{"formula": "Cu (copper)", "sg": "Fm3̄m", "case": "pair of substitutional Ru and F atoms on the Cu sublattice, 108-site supercell, 2.90 Å apart, on lattice sites 2.53 Å apart, sharing no host neighbours", "xc": "PBEsol on rescaled r²SCAN geometries", "remark": "the same calculation in r2SCAN missed its lab check on indium's pairs in Cu and Ag", "E_bind (> 0 attractive, < 0 repulsive) [eV]": -0.173}
{"formula": "Ir adatom on freestanding pristine 1H-MoS₂ monolayer, biaxially stretched by 2%", "xc": "rev-vdW-DF2 on r²SCAN+rVV10 geometries", "remark": "the same calculation in r2SCAN+rVV10 missed its lab check", "Eb at the lowest-energy site, relative to the free atom (positive = bound) [eV]": 3.56, "energy of the transition state for crossing the sheet, with the free atom as zero [eV]": -1.55}
{"formula": "single Ti atom on freestanding monolayer h-BN with a divacancy", "xc": "r²SCAN+rVV10", "remark": "this method missed its lab check", "Eb at the lowest-energy site, relative to the free atom (positive = bound) [eV]": 8.67, "energy of the transition state for crossing the sheet, with the free atom as zero [eV]": -8.04, "ΔE at the most stable site vs. bulk Ti [eV]": -3.79, "transition-state energy of through-layer migration, bulk titanium as reference [eV]": -3.16, "energy relative to an adatom on the pristine sheet at its deepest site [eV]": -7.83, "energy at the through-sheet saddle point with respect to an adatom on the defect-free sheet [eV]": -7.20}
{"formula": "single Sn adatom on freestanding graphene with a six-atom vacancy where one complete ring is removed", "xc": "r²SCAN+rVV10", "remark": "this method missed its lab check", "Eb at the lowest-energy site, relative to the free atom (positive = bound) [eV]": 5.97, "ΔE at the most stable site vs. bulk Sn [eV]": -2.58, "energy relative to an adatom on the pristine sheet at its deepest site [eV]": -5.50}
{"formula": "single Ni atom on free-standing monolayer 1H-WS₂ with a V_WS6 vacancy complex (one W and its six S neighbours missing)", "xc": "HSE06+rVV10 on r²SCAN+rVV10 geometries", "remark": "the same calculation in r2SCAN+rVV10 missed its lab check; the empty opening is metastable", "Eb at the lowest-energy site, relative to the free atom (positive = bound) [eV]": 5.18, "energy relative to an adatom on the pristine sheet at its deepest site [eV]": -3.09}
{"formula": "one V atom on free-standing pristine monolayer 1T-TiS2", "xc": "HSE06+rVV10 on r²SCAN+rVV10 geometries", "remark": "the same calculation in r2SCAN+rVV10 missed its lab check", "Eb at the lowest-energy site, relative to the free atom (positive = bound) [eV]": 4.07, "energy of the transition state for crossing the sheet, with the free atom as zero [eV]": -1.97}
{"formula": "single Ca atom on free-standing monolayer 1H-MoS₂ with a V_MoS3 vacancy complex (one Mo and three neighbouring S, cut from the upper face)", "xc": "HSE06+rVV10 on r²SCAN+rVV10 geometries", "remark": "the same calculation in r2SCAN+rVV10 missed its lab check", "Eb at the lowest-energy site, relative to the free atom (positive = bound) [eV]": 4.22, "energy of the transition state for crossing the sheet, with the free atom as zero [eV]": -3.11, "energy relative to an adatom on the pristine sheet at its deepest site [eV]": -2.67, "energy at the through-sheet saddle point with respect to an adatom on the defect-free sheet [eV]": -1.56}
{"formula": "single Na atom on free-standing ML 1H-MoS₂ with one empty S column", "xc": "r²SCAN+rVV10", "remark": "this method missed its lab check", "Eb at the lowest-energy site, relative to the free atom (positive = bound) [eV]": 2.47, "energy of the transition state for crossing the sheet, with the free atom as zero [eV]": 3.90, "ΔE at the most stable site vs. bulk Na [eV]": -1.33, "transition-state energy of through-layer migration, bulk sodium as reference [eV]": 5.03, "energy relative to an adatom on the pristine sheet at its deepest site [eV]": -0.97, "energy at the through-sheet saddle point with respect to an adatom on the defect-free sheet [eV]": 5.40}
{"formula": "Zr (single atom) / free-standing 1L h-BN with one V_N", "xc": "HSE06+rVV10 on r²SCAN+rVV10 geometries", "remark": "the same calculation in r2SCAN+rVV10 missed its lab check; a lower state that displaces an atom of the sheet isn't counted", "Eb at the lowest-energy site, relative to the free atom (positive = bound) [eV]": 3.99, "energy relative to an adatom on the pristine sheet at its deepest site [eV]": -2.88}
{"formula": "one Au atom on free-standing monolayer 1H-WS2 with O in place of one S of the upper face", "xc": "rev-vdW-DF2 on r²SCAN+rVV10 geometries", "remark": "the same calculation in r2SCAN+rVV10 missed its lab check", "Eb at the lowest-energy site, relative to the free atom (positive = bound) [eV]": 0.81, "energy of the transition state for crossing the sheet, with the free atom as zero [eV]": 6.08, "energy relative to an adatom on the pristine sheet at its deepest site [eV]": 0.01, "energy at the through-sheet saddle point with respect to an adatom on the defect-free sheet [eV]": 6.90}
{"formula": "Pt single atom + V_Se(top) in free-standing 1T-PtSe₂ monolayer", "xc": "r²SCAN+rVV10", "remark": "this method missed its lab check", "Eb at the lowest-energy site, relative to the free atom (positive = bound) [eV]": 6.11, "energy of the transition state for crossing the sheet, with the free atom as zero [eV]": -3.18, "ΔE at the most stable site vs. bulk Pt [eV]": 0.00, "transition-state energy of through-layer migration, bulk platinum as reference [eV]": 2.93, "energy relative to an adatom on the pristine sheet at its deepest site [eV]": -2.57, "energy at the through-sheet saddle point with respect to an adatom on the defect-free sheet [eV]": 0.36}
{"formula": "W adatom on freestanding pristine 1H-MoS₂ monolayer, biaxially stretched by 2%", "xc": "RPBE on r²SCAN+rVV10 geometries", "remark": "the same calculation in r2SCAN+rVV10 missed its lab check; a lower state that displaces an atom of the sheet isn't counted", "Eb at the lowest-energy site, relative to the free atom (positive = bound) [eV]": 3.46}
{"formula": "one Na atom on free-standing monolayer h-BN with a single N vacancy", "xc": "r²SCAN+rVV10", "remark": "this method missed its lab check", "Eb at the lowest-energy site, relative to the free atom (positive = bound) [eV]": 0.98, "energy of the transition state for crossing the sheet, with the free atom as zero [eV]": 3.67, "ΔE at the most stable site vs. bulk Na [eV]": 0.16, "transition-state energy of through-layer migration, bulk sodium as reference [eV]": 4.80, "energy relative to an adatom on the pristine sheet at its deepest site [eV]": -0.84, "energy at the through-sheet saddle point with respect to an adatom on the defect-free sheet [eV]": 3.81}
{"formula": "single Pb atom on freestanding 1H-MoS₂ monolayer with two adjacent S vacancies in the top S layer", "xc": "r²SCAN+rVV10", "remark": "this method missed its lab check", "Eb at the lowest-energy site, relative to the free atom (positive = bound) [eV]": 3.34, "energy of the transition state for crossing the sheet, with the free atom as zero [eV]": 2.99, "ΔE at the most stable site vs. bulk Pb [eV]": -0.24, "transition-state energy of through-layer migration, bulk lead as reference [eV]": 6.09, "energy relative to an adatom on the pristine sheet at its deepest site [eV]": -2.23, "energy at the through-sheet saddle point with respect to an adatom on the defect-free sheet [eV]": 4.10}
{"formula": "single Ta atom on freestanding 1H-MoS₂ monolayer with two adjacent S vacancies in the top S layer", "xc": "rev-vdW-DF2 on r²SCAN+rVV10 geometries", "remark": "the same calculation in r2SCAN+rVV10 missed its lab check; a lower state that displaces an atom of the sheet isn't counted", "Eb at the lowest-energy site, relative to the free atom (positive = bound) [eV]": 7.04, "energy relative to an adatom on the pristine sheet at its deepest site [eV]": -3.87}
{"formula": "single Cr adatom on a free-standing pristine GaS monolayer", "xc": "RPBE on r²SCAN+rVV10 geometries", "remark": "the same calculation in r2SCAN+rVV10 missed its lab check", "Eb at the lowest-energy site, relative to the free atom (positive = bound) [eV]": 0.65, "energy of the transition state for crossing the sheet, with the free atom as zero [eV]": 0.58}